First-principles data

AgNCO (#11), Se incorporated on the N sublattice (SeN), 1 in 12
functional: r²SCAN+rVV10
net spin magnetization integrated over the cell: 1 μ_B
largest single-site spin moment (m_max): 0.193 μ_B

LiVTiSe4 (Cm), (010) surface, 6.9 Å film
functional: hybrid DFT (HSE06)
computed electronic band gap: 1.4 eV

iron palladium aluminum boride Fe2PdAl2B2 (#65), (100)-oriented surface, 7.2 Å film
functional: HISS
electronic DOS in a window of about ±0.2 eV centered on the Fermi energy: 0.213 states/eV per atom
spin polarisation near the Fermi level: 16.68 %
largest single-site spin moment (m_max): 2.574 μ_B

delafossite PdCoO2 (#166), Li incorporated on the Co sublattice (LiCo), 1 in 7
functional: r²SCAN+rVV10
substitutional energy: 0.0 eV

La2Rh3ZnSi4 (P-4m2)
functional: HISS
electronic DOS in a window of about ±0.4 eV centered on the Fermi energy: 0.471 states/eV per atom

bismuth selenide Bi2Se3 (#167), neutral Bi-on-Se antisite (BiSe), 30-atom cell
functional: MS0
remark: doubtful
net spin magnetization integrated over the cell: 0.121 μ_B
largest single-site spin moment (m_max): 0.022 μ_B

scandium selenide ScSe2, neutral Se vacancy (VSe) (4-fold site) in a sheet, 36-atom cell
functional: HISS
ionization potential: 6.9 eV

Ba2MoWO6 (Fm-3m)
functional: WC
total magnetic moment per atom: 0.1 μ_B/atom

AlBNP (#156), (11-20)-oriented surface, 9.5 Å film
functional: DFT (r2SCAN)
computed electronic band gap: 1.9 eV

Pd6AgZn2 (Fmmm), (010) surface, 10.9 Å film
functional: DFT (r2SCAN)
specific surface energy: 1.6 J m-2

intermetallic Sc2Pd2Ag (#127), (100)-oriented surface, 11.0 Å film
functional: HISS
computed electronic band gap: 0.0 eV

VOF3, free-standing 2D crystal
functional: r²SCAN+D3(BJ)-ATM
electron affinity: 6.4 eV

Ti2Nb3N5 (C2/m), (001) surface, 9.7 Å film
functional: hybrid DFT (HSE06)
E_vac − EF: 3.1 eV

Zn2SeTe (#25), neutral Te-on-Zn antisite (TeZn) (next to 4 Te), 24-atom cell
functional: DFT (r2SCAN)
mean outward displacement of first-shell atoms from the defect site: 0.313 angstrom
maximum host-atom displacement Δr_max: 0.598 angstrom

Ge4Si11C (Cm), neutral Si vacancy (site 5 of 11), 32-atom cell
functional: hybrid DFT (HSE06)
electronic DOS in a window of about ±0.4 eV centered on the Fermi energy: 0.129 states/eV per atom

CoAgCu5 (R3m)
functional: DFT (PBEsol)
remark: without LO-TO splitting
ω_max(Γ): 273 cm^-1